Calculated properties

r2SCAN+rVV10 gives a surface Ru atom (bonded to 9 Ru, and to O and C of the adsorbate; level with the adsorbate-free surface's top heavy atom; one of 3 alike) beside intact adsorbed tricarbonyl(1,3-cyclohexadiene)ruthenium on pristine ruthenium (0001) substrate (adsorbed at an areal density of 0.99/nm²) (remark: at best metastable, as a reacted form is lower) a minimum Ru–Ru bond length of 2.55 Å, a largest bonded Ru–Ru distance of 2.77 Å, a surface–adsorbate Ru–O bond length of 2.13 Å and a surface–adsorbate Ru–C bond length of 2.13 Å.